PdAl3 (Pnma), (100) surface, 6.7 Å film by r2SCAN+D3(BJ) → density of states within about 0.2 eV of the Fermi energy 0.175 states/eV per atom
Cu4 S1 Sb4 Se3 Te4 (Pm) by MACE-MPA-0+D3(BJ) (machine-learned potential) → modulus of rigidity (Hill average) 14.72 GPa, VRH Young's modulus 39.82 GPa, ω_max(Γ) of the simulation cell 215.9 1/cm, ΔE_mix vs. R-3m CuSbSeTe and R-3m CuSbSTe -0.338 meV per atom, VRH Poisson's ratio 0.353
Ge3 Si1 Sn2 (Cm) by GGA-PBEsol → modulus of rigidity (Hill average) 37.24 GPa, VRH Young's modulus 92.48 GPa, VRH Poisson's ratio 0.241, longitudinal wave velocity of the polycrystalline aggregate 4.597 km/s, aggregate shear-wave velocity VS 2.683 km/s, Debye temperature from elastic wave velocities 299.6 K
Hg1 Na2 Se2 (I4/mmm), (100)-oriented surface, 10.6 Å film by DFT-LDA → VBM depth below vacuum 3.78 eV
Ca1 La2 Pt2 (P4/mbm) by GGA-PBEsol → density of states within about 0.2 eV of the Fermi energy 0.789 states/eV per atom
Sc3 Si1 (Pnma), (001)-oriented surface, 8.4 Å film by GGA-PBEsol → density of states within about 0.2 eV of the Fermi energy 1.437 states/eV per atom
Al1 Fr1 Ge1 (P4/nmm) by GGA-PBEsol → density of states within about 0.2 eV of the Fermi energy 0.127 states/eV per atom, modulus of rigidity (Hill average) 11.95 GPa, VRH Young's modulus 27.22 GPa, c11 47.51 GPa, c12 11.21 GPa, c13 6.71 GPa
Fe5 Si1 (Cmmm), (010)-oriented surface, 5.9 Å film by N12 → work function φ 4.78 eV
Br6 Ge1 Rb1 Sc1 (P312) by HSE → theoretical widest DOS gap near the Fermi level EF 3.872 eV, theoretical energy gap between occupied and unoccupied states 3.872 eV
Ba2Ru3O10 (P-1) by r²SCAN → lattice parameter along the a axis 5.577 Å, length of lattice vector b 6.519 Å, unit cell dimension c 6.591 Å
Co1 Ni4 Pt5 (P4/mmm), zinc substituting for platinum (ZnPt) (site 2 of 3), 20% Zn by TM → density of states within about 0.4 eV of the Fermi energy 1.120 states/eV per atom, spin polarisation near the Fermi level -36.04 %, total spin magnetic moment of the cell 4.984 μB, maximum site-projected spin moment 1.942 μB
Al1 O3 V1 (P21/m), (100)-oriented surface, 9.8 Å film by GGA-PBEsol (remark: not the ground state) → work function φ 4.60 eV